With HSE06, we obtain for a substitutionally disordered alloy of (Ga0.95Al0.05)2Se3 in Cc a theoretical band gap of 2.1 eV.
Calculations on a substitutionally disordered alloy of ZrTeS in P-3m1 with HSE06 yield a theoretical band gap of 0.5 eV.
With HSE06, we obtain for a substitutionally disordered alloy of Ni0.625Zn0.375TiO3 in R-3 a theoretical band gap of 4.3 eV.
With HSE06, we obtain for a random alloy of LaCu0.125Ga0.875O3 in R-3c a theoretical band gap of 2.7 eV.
With HSE06, we obtain for a random alloy of BP0.476As0.524O4 in I-4 a theoretical band gap of 7.4 eV.
Calculations on a random alloy of In6.25Ga0.75Te10 in R32 with HSE06 yield a theoretical band gap of 1.8 eV.
With HSE06, we obtain for a substitutionally disordered alloy of YTi0.125Al0.875O3 in Pnma a theoretical band gap of 2.6 eV.
With HSE06, we obtain for a substitutionally disordered alloy of MgSi(P0.1165As0.8835)2 in I-42d a theoretical band gap of 1.8 eV.
Calculations on orthorhombic MgNi2Bi4 in Cmcm with r2SCAN+rVV10 yield a theoretical band gap of 0.0 eV.
With HSE06, we obtain for a substitutionally disordered alloy of Cu2Cd0.333Zn0.667GeSe4 in I-42m a theoretical band gap of 0.8 eV.
With r²SCAN, we obtain for triclinic lanthanum disilicate in P1 a theoretical band gap of 5.0 eV.
Calculations on a substitutionally disordered alloy of Ge0.881Si0.119O2 in P4_2/mnm with HSE06 yield a theoretical band gap of 4.0 eV.
With r2SCAN+U, we obtain for triclinic sodium manganese pyrophosphate in P-1 a theoretical band gap of 4.3 eV.
With r²SCAN, we obtain for monoclinic BaPt2P3 in P2_1/c a theoretical band gap of 0.2 eV.
With HSE06, we obtain for a substitutionally disordered alloy of Pd0.75Ir0.25F4 in Fdd2 a theoretical band gap of 0.6 eV.
With HSE06, we obtain for a substitutionally disordered alloy of Cu0.65Ag0.35InTe2 in I-42d a theoretical band gap of 1.0 eV.